First-principles data

Formula & Symmetry & System & Functional & Remark & Result \\
\hline
SiO2/Si(001) under 1.5% biaxial tension & - & Si atom (bonded to 3 Si at 2.35 to 2.52 Å; 2.1 Å from the defect's centre; 8.6 Å into the Si from the interface) at a Si vacancy (charge 0; 7.6 Å into the Si from the interface) in a stack & r2SCAN ΔSCF on HSE06 geometries & atoms' shifts narrowly missed their lab check; one small model of the interface; the frozen core made Si's shifts 12% too large in test molecules & Si 2p BE shift vs. the same atom without the defect 0.16 eV \\
Si4O5N2 on Si(001) & - & Si atom (bonded to 4 Si at 2.36 to 2.39 Å; 2.7 Å from the defect's centre; 4.8 Å into the Si from the interface) at interstitial H (charge -1; 7.4 Å into the Si from the interface) in a stack & PBEsol ΔSCF on HSE06 geometries & atoms' shifts narrowly missed their lab check; one small model of the interface; the frozen core made Si's shifts 12% too large in test molecules & Si 2p CLS vs. the average BE inside defect-free Si -0.40 eV; Si 2p binding energy shift due to initial-state effects, relative to the line averaged over the silicon interior before the defect is introduced -0.35 eV; Si 2p BE shift due to core-hole screening, relative to the mean line inside the Si in the absence of the defect -0.05 eV \\
monoclinic HfO2(001)/amorphous SiO2 stack & - & Si atom (bonded to 3 O at 1.62 to 1.64 Å and 1 Si at 2.32 Å; 1.4 Å from the defect's centre; 6.7 Å into the amorphous SiO2 from the other interface) at an O vacancy (charge 0; 6.2 Å into the amorphous SiO2 from the interface) in a stack & HSE06 ΔSCF & atoms' shifts narrowly missed their lab check; one small model of the interface; the frozen core made Si's shifts 12% too large in test molecules & Si 2p binding energy shift relative to the average inside the defect-free amorphous SiO2 -1.07 eV \\
SiO2 on Si0.75Ge0.25(110) strained to Si & - & Si atom (bonded to 1 F at 1.60 Å and 3 Si at 2.34 to 2.36 Å; bonded to the added F; 0.8 Å into the Si0.75Ge0.25 from the interface) at a Si dangling bond (backed by three Si, a centre of the Pb family) with added F (charge 0; 0.1 Å into the Si0.75Ge0.25 from the interface) in a stack & PBEsol ΔSCF on HSE06 geometries & atoms' shifts narrowly missed their lab check; one small model of the interface; the frozen core made Si's shifts 12% too large in test molecules & Si 2p BE shift vs. the same atom without the defect 0.92 eV; initial-state Si 2p binding energy shift relative to the same atom in the defect-free structure 0.82 eV; final-state contribution to the Si 2p core-level shift relative to the same atom without the defect 0.10 eV \\
model of the nitrided SiO2–4H-SiC(11-20) interface & - & Si atom (bonded to 1 H at 1.83 Å and 4 C at 1.89 to 1.94 Å; bonded to the added H; 3.8 Å into the 4H-SiC from the interface) at interstitial H (charge -1; 3.7 Å into the 4H-SiC from the interface) in a stack & PBEsol ΔSCF on HSE06 geometries & atoms' shifts narrowly missed their lab check; one small model of the interface; the frozen core made Si's shifts 12% too large in test molecules & Si 2p BE shift vs. the same atom without the defect -0.55 eV; initial-state Si 2p binding energy shift relative to the same atom in the defect-free structure -0.49 eV; final-state contribution to the Si 2p core-level shift relative to the same atom without the defect -0.06 eV \\
4H-SiC & P63mc & Al on Si's site next to Cl on C's site, 4H polytype, charge 0, on the Si site with 4 C at 1.89 to 1.90 Å and the C site with 4 Si at 1.88 to 1.90 Å, atom: Si with 3 C at 1.85 Å and 3 Si at 2.48 to 2.50 Å, 2.6 Å from the defect & PBEsol ΔSCF on r2SCAN geometries & such values missed their lab check; the frozen core may make Si's shifts 10 to 20% too large & Si 2p XPS chemical shift vs. the equivalent site in the defect-free crystal -0.97 eV; Si 2p core-level binding energy shift relative to the average over Si sites in the perfect crystal -0.99 eV \\
SiO2 with an underlying Si3N4 layer & - & Si atom (bonded to 3 O at 1.65 to 1.68 Å and 1 Si at 2.38 Å; 1.3 Å from the defect's centre; 1.5 Å into the amorphous SiO2 from the interface) at an O vacancy (charge -1; spin moment 1 μB; 0.4 Å into the amorphous SiO2 from the interface) in a stack & HSE06 ΔSCF & atoms' shifts narrowly missed their lab check; one small model of the interface; the mean of any spin-split line; the carrier is trapped on other atoms nearby; the frozen core made Si's shifts 12% too large in test molecules; includes this model's interface dipole & Si 2p binding energy shift relative to the average inside the defect-free amorphous Si3N4 0.37 eV \\
pseudomorphic Si0.5Ge0.5 layer on the Si(001) substrate & - & Si atom (bonded to 2 Si at 2.35 to 2.48 Å and 1 Ge at 2.40 Å; 2.1 Å from the defect's centre; 6.3 Å into the Si0.5Ge0.5 from the interface) at a Ge vacancy (charge 0; 4.9 Å into the Si0.5Ge0.5 from the interface) in a stack & r2SCAN ΔSCF on HSE06 geometries & atoms' shifts narrowly missed their lab check; one small model of the interface; the frozen core made Si's shifts 12% too large in test molecules & Si 2p BE shift vs. the same atom without the defect -0.11 eV \\